Simulation summary

Formula  Case  Method  Remark  Result
heavily doped Ge (Fd-3m) with Be substituting for 1.56% of the host atoms (6.8×10²⁰ cm⁻³)  neutral dopants on a regular lattice, r2SCAN cell of the dopant-free crystal, SOC off, L valley used for the CBM  LAK on r²SCAN geometries  not checked against measurements  M_rms·V_cell for dopant scattering of holes (q = 0.55 Å⁻¹, states 0.38 eV from E_v) 68 eV Å³
F-43m GaSb host with magnesium incorporated at 3.12% of the gallium lattice positions (5.5×10²⁰ cm⁻³)  periodically arranged neutral impurities, cell dimensions from r2SCAN+rVV10 for the undoped crystal, no spin-orbit interaction  TASK on r²SCAN geometries  not checked against measurements  M_rms·V_cell for dopant scattering of holes (q = 0.52 Å⁻¹, states 0.30 eV from E_v) 51 eV Å³
BAs (F-43m) with a substitutional beryllium concentration of 1.1×10²¹ cm⁻³ (3.12% of the boron sublattice)  without spin-orbit coupling, periodic arrangement of neutral dopant atoms, undoped bulk r2SCAN cell dimensions  DFT-r2SCAN  not checked against measurements  M_rms·V_cell for dopant scattering of holes (q = 0.66 Å⁻¹, states 0.48 eV from E_v) 56 eV Å³
c-Si (Fd-3m) containing 1.5×10²¹ Be atoms per cm³ on lattice sites (3.12 at.%)  without spin-orbit coupling, periodic arrangement of neutral dopant atoms, undoped bulk r2SCAN cell dimensions  DFT-r2SCAN  not checked against measurements  M_rms·V_cell for dopant scattering of holes (q = 0.82 Å⁻¹, states 0.32 eV from E_v) 120 eV Å³
GaSb (F-43m) with a substitutional silicon concentration of 1.1×10²¹ cm⁻³ (6.25% of the antimony sublattice)  periodically arranged neutral impurities, cell dimensions from r2SCAN+rVV10 for the undoped crystal, no spin-orbit interaction  TASK on r²SCAN geometries  not checked against measurements  M_rms·V_cell for dopant scattering of holes (q = 0.73 Å⁻¹, states 0.32 eV from E_v) 19 eV Å³
Be-substituted InAlP2 (P-4m2, 3.12% of In atoms replaced, dopant density 3.4×10²⁰ cm⁻³)  chemically ordered alloy, periodic neutral impurities, r2SCAN lattice of the undoped host, spin-orbit coupling neglected  DFT-r2SCAN  not checked against measurements  M_rms·V_cell for dopant scattering of holes (q = 0.48 Å⁻¹, states 0.17 eV from E_v) 43 eV Å³
GaP (F-43m) with a substitutional zinc concentration of 1.5×10²¹ cm⁻³ (6.25% of the gallium sublattice)  without spin-orbit coupling, periodic arrangement of neutral dopant atoms, undoped bulk r2SCAN cell dimensions  HSE06 on r²SCAN geometries  not checked against measurements  M_rms·V_cell for dopant scattering of holes (q = 0.81 Å⁻¹, states 0.29 eV from E_v) 61 eV Å³
AlSb (F-43m) with Mg on 3.12% of the Al sites (5.4×10²⁰ cm⁻³)  periodic array of neutral dopants, at the undoped r2SCAN+rVV10 lattice, no spin-orbit coupling  LAK on r²SCAN geometries  not checked against measurements  M_rms·V_cell for dopant scattering of holes (q = 0.51 Å⁻¹, states 0.21 eV from E_v) 69 eV Å³
F-43m AlSb host with magnesium incorporated at 1.56% of the aluminum lattice positions (2.7×10²⁰ cm⁻³)  periodically arranged neutral impurities, cell dimensions from r2SCAN+rVV10 for the undoped crystal, no spin-orbit interaction  LAK on r²SCAN geometries  not checked against measurements  M_rms·V_cell for dopant scattering of holes (q = 0.44 Å⁻¹, states 0.16 eV from E_v) 50 eV Å³